formula  case  theory  remark  adsorption energy before reaction (negative if bound) [eV]  reaction energy (from the separated reactants to the separated products) [eV]  reaction energy (from the separated reactants to the separated products, at the best site found) [eV]  reaction energy (from the separated reactants to the adsorbed products, before desorption) [eV]  desorption energy of the gaseous product [eV]
α-cristobalite SiO2(101) surface with a single-silanol density of 4.9 nm⁻²  reaction O-H* + Cu(dmap)2 → O-Cu(dmap)* + Hdmap (first ligand exchange; dmap = 1-dimethylamino-2-propoxo), 1.63 nm² simulation cell  RPBE//r2SCAN+rVV10  not checked against measurements  -0.19  0.04  -0.06  0.05  -0.02